First-principles data

AlN(0001) slab in which three of every four top aluminum atoms carry NH2 and the fourth carries NH3, reaction Ru(chd)(CO)3 → Ru(chd)(CO)2* + CO (Ru(chd)(CO)3 = tricarbonyl(1,3-cyclohexadiene)ruthenium), lateral cell area: 1.00 nm² / HSE06-D3(BJ)//r2SCAN+rVV10 (remark: not checked against measurements; the polar slab has an unscreened field) / reaction energy to the adsorbed products, relative to the separated reactants 1.30 eV / overall reaction energy, separated reactants to separated products 1.50 eV / energy cost of desorbing the volatile by-product 0.20 eV
substitutional F at the O site in amorphous In2O3, Fermi level at the CB minimum, reservoirs ½F2 and ½O2 / r2SCAN meta-GGA (remark: a learned potential made the glass; not checked against measurements; some sites trap no further electrons) / site-to-site standard deviation of the formation energy in charge state +1 0.30 eV